Computed values

Task: estimate the DFT-HSE06 result for a random alloy of Al0.867Co0.133P (F-43m).
Answer: calculated electronic band gap 0.27 eV